First-principles data

the gas-phase dissociation InCl2(hmds)⁺ → InCl2⁺ + hmds, hmds: bis(trimethylsilyl)amido by ωB97M-V//ωB97X-D3(BJ) (remark: not checked against measurements) -> energy change on dissociation at 0 K 3.13 eV
gas-phase dissociation ZrF2(NMe2)⁺ → ZrF2 + NMe2⁺ (rearranged) by ωB97M-V//ωB97X-D3(BJ) (remark: not checked against measurements; a ground state's spin is unsure) -> energy change on dissociation at 0 K 3.21 eV
gas-phase dissociation LaCl3(thf)⁻ → LaCl2(thf) + Cl⁻, thf: tetrahydrofuran by ωB97M-V//ωB97X-D3(BJ) (remark: not checked against measurements) -> energy change on dissociation at 0 K 2.58 eV
the gas-phase dissociation Sc(NH2)(OiPr)2⁻ → Sc(OiPr)2⁻ + NH2 by ωB97M-V//ωB97X-D3(BJ) (remark: not checked against measurements) -> energy change on dissociation at 0 K 3.71 eV
the gas-phase dissociation MgPhCl⁻ → MgCl + Ph⁻ by ωB97M-V//ωB97X-D3(BJ) (remark: not checked against measurements) -> energy change on dissociation at 0 K 2.73 eV
GeCl3(NiPr2)⁺(g) → GeCl3(g) + NiPr2⁺(g, rearranged) by ωB97M-V//ωB97X-D3(BJ) (remark: not checked against measurements; the ion is at best metastable) -> energy change on dissociation at 0 K -0.48 eV